DFT results

## tetragonal Ga<sub>3</sub>Sc<sub>5</sub> (I4/mcm, No. 140)
r²SCAN results
maximum local moment m<sub>max</sub>: 0.13 μB
magnetization: 0.07 T
absolute DOS spin polarization at E<sub>F</sub>: 47 %
E(lowest non-FM order) − E(FM): 1 meV per magnetic atom

## orthorhombic CoCs<sub>2</sub>O<sub>3</sub> (Cmcm, No. 63)
r²SCAN+rVV10 results
maximum local moment m<sub>max</sub>: 2.75 μB
magnetization: 0.00 T
E(lowest non-FM order) − E(FM): -369 meV per magnetic atom

## trigonal Cl<sub>3</sub>LiV (P-31m, No. 162)
r²SCAN+U+rVV10 results
maximum local moment m<sub>max</sub>: 2.46 μB
magnetization: 0.00 T
E(lowest non-FM order) − E(FM): -133 meV per magnetic atom

## tetragonal GaMnY (P4/nmm, No. 129)
r²SCAN results
maximum local moment m<sub>max</sub>: 3.85 μB
magnetization: 0.00 T
absolute DOS spin polarization at E<sub>F</sub>: 0.0 %
E(lowest non-FM order) − E(FM): -210 meV per magnetic atom

## orthorhombic BeCoP (Pnma, No. 62)
r²SCAN results
maximum local moment m<sub>max</sub>: 0.27 μB
magnetization: 0.09 T
absolute DOS spin polarization at E<sub>F</sub>: 47 %
E(lowest non-FM order) − E(FM): 10.7 meV per magnetic atom

## KTiCl3 (P6_3/mmc)
r²SCAN results
maximum local moment m<sub>max</sub>: 1.35 μB
magnetization: 0.00 T

## tetragonal Gd<sub>2</sub>PtTl (P4/mmm, No. 123)
r²SCAN results
maximum local moment m<sub>max</sub>: 7.25 μB
magnetization: 1.27 T
absolute DOS spin polarization at E<sub>F</sub>: 12 %

## cubic LaMo<sub>4</sub>P<sub>12</sub> (Im-3, No. 204)
GGA-PBE results
maximum local moment m<sub>max</sub>: 0.86 μB
magnetization: 0.00 T
absolute DOS spin polarization at E<sub>F</sub>: 0.0 %
E(lowest non-FM order) − E(FM): -8 meV per magnetic atom